Relaxed structures from a DFT study of interstitial H at the Cd core of the 30° Shockley partial in CdTe (F-43m)

They can include metastable forms and reference structures, such as a clean host or a free molecule. Learned potentials proposed many of the starting structures, and made any amorphous part.

The defect in the perfect supercell (Cd288HTe288, charge +3), relaxed in r2SCAN:
577
Lattice="24.0947 -22.7167 0 24.0947 22.7167 0 0 0 18.5481" pbc="T T T"
Te 24.096 -19.868 0.002
Cd 26.773 -18.927 0.002
Te 18.739 -16.09 0.002
Te 26.77 -16.087 0
Cd 21.415 -15.144 0.002
Cd 29.445 -15.144 0
Te 13.387 -12.301 0.001
Te 21.415 -12.305 0.001
Te 29.444 -12.304 0
Cd 16.064 -11.356 0.002
Cd 24.09 -11.359 0
Cd 32.114 -11.354 -0.001
Te 16.064 -8.516 0.001
Te 24.091 -8.519 0
Te 32.112 -8.516 0.001
Cd 10.714 -7.568 0.002
Cd 18.74 -7.572 0.001
Cd 26.764 -7.572 0
Cd 34.771 -7.545 0.003
Te 10.713 -4.728 0.001
Te 18.741 -4.732 0
Te 26.77 -4.732 0
Te 34.794 -4.719 0.002
Te 42.867 -4.705 0.003
Cd 5.36 -3.784 0.003
Cd 13.39 -3.784 0.001
Cd 21.418 -3.788 0
Cd 29.442 -3.782 0.001
Cd 37.468 -3.781 0.002
Te 5.355 -0.944 0.001
Te 13.389 -0.943 0
Te 21.421 -0.948 -0.001
Te 29.448 -0.943 0.001
Te 37.481 -0.946 0.002
Te 45.519 -0.922 0.003
Cd 0.012 0.012 0.003
Cd 8.033 -0.003 0.001
Cd 16.067 -0.001 0
Cd 24.097 -0.004 0
Cd 32.122 0.006 0.002
Cd 40.157 0.007 0.003
Te 8.028 2.838 0
Te 16.066 2.843 -0.001
Te 24.1 2.837 0.001
Te 32.127 2.845 0.002
Te 40.157 2.842 0.003
Cd 10.706 3.769 0
Cd 18.742 3.784 0
Cd 26.776 3.784 0.001
Cd 34.802 3.794 0.003
Cd 42.834 3.789 0.003
Te 10.685 6.614 -0.001
Te 18.739 6.634 0
Te 26.779 6.626 0.001
Te 34.804 6.633 0.002
Cd 13.35 7.538 0
Cd 21.43 7.541 0.001
Cd 29.456 7.575 0.002
Cd 37.482 7.577 0.002
Te 13.314 10.412 0
Te 21.452 10.39 0.001
Te 29.454 10.416 0.003
Cd 16.065 10.661 -0.001
Cd 24.131 11.361 0.003
Cd 32.132 11.363 0.003
Te 24.104 14.2 0.003
Te 32.131 14.203 0.002
Te 16.066 14.526 0.002
Cd 26.785 15.149 0.003
Cd 18.962 15.186 0.005
Te 26.776 17.988 0.003
Cd 21.455 18.967 0.004
Cd 22.753 -18.929 2.321
Te 22.753 -16.09 2.32
Te 30.781 -16.092 2.319
Cd 17.4 -15.142 2.32
Cd 25.429 -15.145 2.32
Te 17.401 -12.303 2.319
Te 25.429 -12.305 2.318
Te 33.452 -12.309 2.318
Cd 12.051 -11.355 2.32
Cd 20.077 -11.357 2.319
Cd 28.103 -11.358 2.319
Te 12.05 -8.515 2.32
Te 20.078 -8.518 2.318
Te 28.103 -8.519 2.319
Te 36.094 -8.525 2.327
Cd 14.727 -7.569 2.32
Cd 22.753 -7.573 2.319
Cd 30.773 -7.566 2.322
Te 6.697 -4.728 2.321
Te 14.727 -4.73 2.319
Te 22.756 -4.733 2.318
Te 30.782 -4.729 2.319
Te 38.803 -4.701 2.347
Cd 9.375 -3.783 2.32
Cd 17.404 -3.786 2.318
Cd 25.431 -3.787 2.319
Cd 33.453 -3.775 2.327
Cd 41.501 -3.783 2.329
Te 1.341 -0.942 2.322
Te 9.374 -0.943 2.319
Te 17.404 -0.945 2.318
Te 25.435 -0.947 2.319
Te 33.462 -0.939 2.321
Te 41.495 -0.948 2.32
Cd 4.019 0.001 2.321
Cd 12.052 0 2.319
Cd 20.081 -0.003 2.316
Cd 28.11 0.001 2.32
Cd 36.137 0.008 2.318
Cd 44.172 0.005 2.325
Te 4.015 2.841 2.32
Te 12.052 2.843 2.319
Te 20.083 2.84 2.316
Te 28.113 2.841 2.32
Te 36.141 2.846 2.319
Te 44.171 2.843 2.322
Cd 6.691 3.783 2.32
Cd 14.728 3.786 2.316
Cd 22.763 3.776 2.321
Cd 30.789 3.79 2.321
Cd 38.818 3.791 2.322
Te 14.73 6.637 2.313
Te 22.766 6.619 2.322
Te 30.791 6.63 2.32
Te 38.819 6.629 2.32
Cd 17.424 7.537 2.349
Cd 9.359 7.565 2.326
Cd 25.444 7.569 2.319
Cd 33.467 7.578 2.321
Te 25.444 10.41 2.325
Te 33.468 10.417 2.321
Cd 20.148 11.352 2.309
Cd 28.122 11.361 2.323
Te 28.118 14.201 2.322
Cd 30.795 15.149 2.321
Cd 22.797 15.155 2.332
Te 22.764 17.99 2.324
Cd 25.445 18.936 2.323
Cd 36.116 -11.362 2.379
Te 17.441 10.411 2.382
Te 20.113 14.189 2.359
Cd 38.709 -7.526 2.506
Te 24.093 -19.874 4.639
Cd 26.77 -18.931 4.639
Te 18.739 -16.087 4.639
Te 26.768 -16.091 4.638
Cd 21.415 -15.143 4.638
Cd 29.442 -15.146 4.639
Te 13.387 -12.301 4.639
Te 21.415 -12.304 4.637
Te 29.442 -12.306 4.637
Cd 16.064 -11.356 4.638
Cd 24.09 -11.359 4.637
Cd 32.114 -11.358 4.641
Te 16.064 -8.516 4.637
Te 24.091 -8.519 4.637
Te 32.108 -8.518 4.641
Cd 10.714 -7.569 4.639
Cd 18.74 -7.572 4.637
Cd 26.765 -7.571 4.638
Te 10.712 -4.729 4.638
Te 18.741 -4.732 4.636
Te 26.77 -4.732 4.637
Te 34.796 -4.723 4.643
Te 42.84 -4.721 4.646
Cd 5.361 -3.783 4.64
Cd 13.39 -3.785 4.638
Cd 21.418 -3.787 4.636
Cd 29.443 -3.782 4.639
Te 5.357 -0.943 4.639
Te 13.389 -0.944 4.637
Te 21.42 -0.947 4.635
Te 29.449 -0.943 4.638
Te 37.475 -0.918 4.645
Te 45.513 -0.941 4.641
Cd 0.002 0.004 4.641
Cd 8.034 -0.001 4.639
Cd 16.065 -0.002 4.636
Cd 24.096 -0.004 4.638
Cd 32.123 0.007 4.64
Cd 40.16 0.008 4.64
Te 8.03 2.84 4.638
Te 16.064 2.841 4.635
Te 24.1 2.837 4.638
Te 32.127 2.846 4.639
Te 40.158 2.845 4.639
Cd 10.707 3.778 4.638
Cd 18.746 3.765 4.64
Cd 26.776 3.785 4.638
Cd 34.804 3.793 4.638
Cd 42.834 3.792 4.641
Te 10.704 6.621 4.639
Te 26.778 6.626 4.639
Te 34.805 6.632 4.638
Cd 13.383 7.542 4.643
Cd 21.434 7.562 4.641
Cd 29.454 7.574 4.639
Cd 37.482 7.577 4.639
Te 21.429 10.405 4.647
Te 29.456 10.415 4.641
Cd 24.11 11.356 4.644
Cd 32.133 11.363 4.639
Te 24.111 14.197 4.649
Te 32.131 14.203 4.639
Cd 26.789 15.148 4.643
Te 26.778 17.988 4.641
Cd 21.429 18.94 4.644
Cd 34.771 -7.559 4.662
Cd 37.459 -3.745 4.668
Te 18.757 6.611 4.656
Te 13.372 10.392 4.661
Cd 16.021 11.354 4.686
Te 16.082 14.191 4.678
Cd 18.756 15.17 4.663
Cd 22.754 -18.929 6.958
Te 22.753 -16.09 6.957
Te 30.785 -16.091 6.956
Cd 17.401 -15.141 6.958
Cd 25.428 -15.145 6.957
Te 17.401 -12.302 6.956
Te 25.428 -12.305 6.955
Te 33.455 -12.306 6.957
Cd 12.051 -11.355 6.958
Cd 20.077 -11.358 6.957
Cd 28.102 -11.358 6.955
Cd 36.123 -11.353 6.976
Te 12.051 -8.515 6.956
Te 20.077 -8.518 6.956
Te 28.102 -8.519 6.957
Te 36.136 -8.515 6.959
Cd 14.728 -7.571 6.956
Cd 22.752 -7.573 6.954
Cd 30.773 -7.568 6.962
Cd 38.806 -7.559 6.983
Te 6.697 -4.729 6.958
Te 14.727 -4.731 6.955
Te 22.756 -4.733 6.954
Te 30.782 -4.729 6.957
Te 38.816 -4.724 6.961
Cd 9.375 -3.785 6.957
Cd 17.404 -3.787 6.955
Cd 25.431 -3.787 6.955
Cd 33.454 -3.777 6.962
Cd 41.493 -3.775 6.966
Te 1.34 -0.944 6.958
Te 9.372 -0.944 6.957
Te 17.404 -0.946 6.953
Te 25.434 -0.947 6.955
Te 33.461 -0.939 6.959
Te 41.495 -0.94 6.96
Cd 4.017 0.001 6.957
Cd 12.05 -0.003 6.956
Cd 20.083 -0.009 6.956
Cd 28.109 0.001 6.956
Cd 36.133 0.018 6.966
Cd 44.173 0.005 6.96
Te 4.015 2.841 6.956
Te 12.048 2.839 6.956
Te 20.086 2.833 6.958
Te 28.113 2.841 6.956
Te 44.172 2.843 6.958
Te 36.139 2.854 6.96
Cd 6.691 3.785 6.957
Cd 14.726 3.775 6.957
Cd 22.762 3.779 6.957
Cd 30.789 3.79 6.957
Cd 38.819 3.792 6.958
Te 14.727 6.619 6.96
Te 22.766 6.621 6.96
Te 30.792 6.63 6.957
Te 38.819 6.631 6.957
Cd 9.365 7.569 6.958
Cd 17.402 7.56 6.964
Cd 25.443 7.569 6.958
Cd 33.468 7.578 6.956
Te 17.411 10.404 6.961
Te 25.442 10.41 6.96
Te 33.468 10.417 6.957
Cd 20.087 11.359 6.962
Cd 28.119 11.359 6.959
Te 20.09 14.198 6.965
Te 28.119 14.2 6.961
Cd 30.796 15.147 6.959
Cd 22.769 15.15 6.962
Te 22.76 17.987 6.96
Cd 25.439 18.934 6.959
Te 24.094 -19.875 9.276
Cd 26.77 -18.931 9.275
Te 18.739 -16.089 9.276
Te 26.769 -16.091 9.274
Cd 21.414 -15.144 9.276
Cd 29.444 -15.146 9.274
Te 13.387 -12.3 9.276
Te 21.415 -12.305 9.275
Te 29.441 -12.305 9.274
Cd 16.064 -11.356 9.275
Cd 24.09 -11.359 9.274
Cd 32.112 -11.356 9.274
Te 16.064 -8.516 9.275
Te 24.088 -8.519 9.274
Te 32.12 -8.517 9.274
Cd 10.715 -7.57 9.276
Cd 18.74 -7.572 9.275
Cd 26.762 -7.572 9.274
Cd 34.791 -7.563 9.275
Te 10.712 -4.73 9.275
Te 18.741 -4.732 9.274
Te 26.768 -4.733 9.274
Te 34.799 -4.726 9.276
Te 42.837 -4.728 9.277
Cd 5.359 -3.784 9.276
Cd 13.39 -3.787 9.275
Cd 21.418 -3.791 9.274
Cd 29.441 -3.782 9.275
Cd 37.472 -3.774 9.277
Te 21.422 -0.951 9.273
Te 5.355 -0.944 9.275
Te 13.389 -0.946 9.274
Te 29.447 -0.943 9.275
Te 37.477 -0.937 9.277
Te 45.513 -0.943 9.277
Cd 0.001 0.002 9.277
Cd 8.033 -0.001 9.275
Cd 16.067 -0.007 9.274
Cd 24.097 -0.004 9.274
Cd 32.121 0.007 9.276
Cd 40.154 0.009 9.277
Te 8.031 2.84 9.274
Te 16.068 2.834 9.273
Te 24.1 2.837 9.274
Te 32.126 2.846 9.276
Te 40.156 2.846 9.277
Cd 10.708 3.781 9.274
Cd 18.744 3.776 9.274
Cd 26.776 3.784 9.276
Cd 34.799 3.799 9.277
Cd 42.834 3.79 9.277
Te 10.706 6.623 9.273
Te 18.749 6.618 9.274
Te 26.781 6.625 9.275
Te 34.803 6.637 9.277
Cd 13.38 7.565 9.274
Cd 21.425 7.567 9.275
Cd 29.457 7.574 9.276
Cd 37.482 7.577 9.276
Te 13.388 10.408 9.274
Te 21.424 10.409 9.275
Te 29.455 10.414 9.277
Cd 16.063 11.355 9.274
Cd 24.103 11.358 9.276
Cd 32.132 11.361 9.276
Te 16.071 14.195 9.276
Te 24.103 14.198 9.277
Te 32.133 14.202 9.276
Cd 26.781 15.147 9.277
Cd 18.745 15.153 9.277
Te 26.776 17.987 9.276
Cd 21.421 18.937 9.278
Cd 22.753 -18.93 11.594
Te 22.753 -16.091 11.594
Te 30.785 -16.091 11.592
Cd 17.4 -15.141 11.595
Cd 25.428 -15.146 11.592
Te 17.401 -12.303 11.594
Te 25.428 -12.306 11.592
Te 33.455 -12.306 11.59
Cd 12.052 -11.355 11.595
Cd 20.077 -11.358 11.594
Cd 28.102 -11.359 11.592
Cd 36.123 -11.354 11.573
Te 12.05 -8.515 11.595
Te 20.077 -8.518 11.593
Te 28.101 -8.519 11.591
Te 36.137 -8.516 11.591
Cd 14.727 -7.571 11.595
Cd 22.752 -7.574 11.594
Cd 30.772 -7.568 11.587
Cd 38.806 -7.559 11.569
Te 6.697 -4.729 11.594
Te 14.727 -4.731 11.593
Te 22.755 -4.734 11.593
Te 30.781 -4.729 11.592
Te 38.817 -4.725 11.592
Cd 9.375 -3.785 11.594
Cd 17.404 -3.787 11.594
Cd 25.43 -3.787 11.592
Cd 33.453 -3.777 11.59
Cd 41.493 -3.775 11.588
Te 1.34 -0.944 11.595
Te 9.372 -0.945 11.593
Te 17.404 -0.947 11.594
Te 25.434 -0.948 11.593
Te 33.461 -0.939 11.593
Te 41.495 -0.94 11.594
Cd 4.017 0.001 11.595
Cd 12.05 -0.003 11.592
Cd 20.083 -0.009 11.591
Cd 28.109 0.001 11.594
Cd 36.133 0.017 11.588
Cd 44.174 0.004 11.594
Te 4.014 2.841 11.593
Te 12.049 2.838 11.591
Te 20.086 2.832 11.589
Te 28.113 2.841 11.594
Te 44.172 2.842 11.595
Te 36.139 2.853 11.593
Cd 6.691 3.784 11.592
Cd 14.727 3.775 11.59
Cd 22.762 3.779 11.592
Cd 30.789 3.79 11.595
Cd 38.819 3.792 11.596
Te 14.727 6.618 11.587
Te 22.767 6.621 11.589
Te 30.791 6.63 11.595
Te 38.819 6.63 11.595
Cd 9.365 7.569 11.589
Cd 17.402 7.559 11.585
Cd 25.444 7.568 11.592
Cd 33.467 7.578 11.597
Te 17.411 10.403 11.587
Te 25.441 10.41 11.592
Te 33.468 10.418 11.595
Cd 20.087 11.359 11.589
Cd 28.118 11.359 11.595
Te 20.09 14.197 11.589
Te 28.12 14.2 11.593
Cd 22.769 15.15 11.592
Cd 30.797 15.147 11.594
Te 22.76 17.987 11.594
Cd 25.439 18.934 11.594
Te 24.093 -19.875 13.912
Cd 26.769 -18.931 13.912
Te 18.739 -16.088 13.913
Te 26.767 -16.091 13.911
Cd 21.415 -15.143 13.912
Cd 29.442 -15.147 13.909
Te 13.387 -12.301 13.914
Te 21.415 -12.304 13.912
Te 29.442 -12.306 13.91
Cd 16.064 -11.357 13.913
Cd 24.09 -11.359 13.911
Cd 32.113 -11.359 13.906
Te 16.064 -8.517 13.912
Te 24.091 -8.519 13.911
Te 32.107 -8.519 13.907
Cd 10.714 -7.569 13.913
Cd 18.74 -7.572 13.912
Cd 26.765 -7.571 13.911
Cd 34.77 -7.559 13.888
Te 10.712 -4.729 13.912
Te 18.741 -4.732 13.912
Te 26.769 -4.732 13.911
Te 34.796 -4.724 13.909
Te 42.84 -4.722 13.908
Cd 5.36 -3.785 13.913
Cd 13.389 -3.786 13.912
Cd 21.418 -3.788 13.912
Cd 29.443 -3.782 13.911
Cd 37.459 -3.746 13.886
Te 5.356 -0.944 13.912
Te 13.388 -0.945 13.91
Te 21.419 -0.948 13.912
Te 29.449 -0.944 13.912
Te 37.475 -0.92 13.908
Te 45.512 -0.942 13.913
Cd 0.002 0.003 13.914
Cd 8.034 -0.002 13.912
Cd 16.065 -0.003 13.912
Cd 24.095 -0.004 13.911
Cd 32.123 0.007 13.912
Cd 40.16 0.007 13.913
Te 8.03 2.839 13.91
Te 16.064 2.84 13.912
Te 24.1 2.836 13.91
Te 32.126 2.845 13.914
Te 40.157 2.844 13.914
Cd 10.706 3.777 13.909
Cd 18.746 3.763 13.908
Cd 26.776 3.785 13.912
Cd 34.803 3.792 13.915
Cd 42.834 3.791 13.913
Te 10.704 6.621 13.908
Te 18.758 6.609 13.891
Te 26.777 6.626 13.912
Te 34.804 6.631 13.914
Cd 13.382 7.541 13.905
Cd 21.435 7.561 13.909
Cd 29.454 7.574 13.913
Cd 37.482 7.576 13.914
Te 13.372 10.391 13.888
Te 21.428 10.404 13.904
Te 29.455 10.414 13.912
Cd 16.022 11.352 13.863
Cd 24.109 11.356 13.91
Cd 32.132 11.363 13.913
Te 16.082 14.189 13.873
Te 24.111 14.196 13.904
Te 32.131 14.203 13.913
Cd 26.789 15.148 13.911
Cd 18.757 15.168 13.892
Te 26.777 17.987 13.912
Cd 21.429 18.939 13.912
Cd 38.705 -7.53 16.043
Cd 22.753 -18.93 16.231
Te 22.753 -16.09 16.23
Te 30.78 -16.093 16.228
Cd 17.401 -15.142 16.232
Cd 25.428 -15.146 16.23
Te 17.401 -12.303 16.231
Te 25.429 -12.306 16.229
Te 33.452 -12.31 16.229
Cd 12.05 -11.355 16.232
Cd 20.077 -11.358 16.231
Cd 28.103 -11.359 16.229
Cd 36.116 -11.363 16.169
Te 12.05 -8.515 16.231
Te 20.077 -8.519 16.23
Te 28.103 -8.519 16.229
Te 36.091 -8.526 16.224
Cd 14.727 -7.57 16.231
Cd 22.753 -7.573 16.23
Cd 30.773 -7.567 16.228
Te 6.697 -4.728 16.232
Te 14.727 -4.73 16.23
Te 22.756 -4.734 16.23
Te 30.782 -4.729 16.23
Te 38.802 -4.705 16.206
Cd 9.375 -3.784 16.231
Cd 17.404 -3.786 16.23
Cd 25.43 -3.787 16.23
Cd 33.453 -3.775 16.225
Cd 41.5 -3.785 16.224
Te 1.341 -0.943 16.231
Te 9.374 -0.943 16.23
Te 17.404 -0.945 16.23
Te 25.435 -0.947 16.23
Te 33.462 -0.94 16.231
Te 41.494 -0.949 16.234
Cd 4.019 0.001 16.231
Cd 12.052 0 16.229
Cd 20.081 -0.003 16.231
Cd 28.109 0.001 16.23
Cd 36.137 0.008 16.235
Cd 44.17 0.004 16.229
Te 4.014 2.841 16.23
Te 12.051 2.843 16.228
Te 20.083 2.839 16.232
Te 28.113 2.841 16.231
Te 36.141 2.846 16.234
Te 44.171 2.842 16.231
Cd 6.691 3.782 16.229
Cd 14.728 3.785 16.23
Cd 22.763 3.775 16.229
Cd 30.788 3.79 16.232
Cd 38.818 3.79 16.233
Te 14.73 6.636 16.234
Te 22.766 6.618 16.228
Te 30.791 6.63 16.232
Te 38.819 6.628 16.232
Cd 17.424 7.535 16.198
Cd 9.359 7.563 16.221
Cd 25.444 7.569 16.232
Cd 33.467 7.577 16.232
Te 17.442 10.409 16.166
Te 25.445 10.411 16.227
Te 33.467 10.417 16.232
Cd 20.149 11.352 16.242
Cd 28.123 11.36 16.23
Te 20.112 14.189 16.197
Te 28.118 14.201 16.232
Cd 30.795 15.148 16.233
Cd 22.796 15.154 16.222
Te 22.764 17.99 16.231
Cd 25.444 18.935 16.231
H 40.163 -6.527 18.542
